| Crystal | Symmetry | System | Functional | Remark | ¹⁴N Fermi contact hyperfine constant [MHz] | Dipolar hyperfine coupling T of ¹⁴N (A∥ = A_iso + 2T) [MHz] |
|---|---|---|---|---|---|---|
| β-Si3N4 | P63/m | interstitial Si, charge -3, spin 1/2, about C3h symmetry, nucleus: N with 3 Si at 1.74 to 1.76 Å, 3.77 Å from the atom with the most spin, mean of 6 alike | r2SCAN on HSE06 geometries | in a test radical the isotropic part was over 25% off the all-electron value | 0.13 | 0.30 |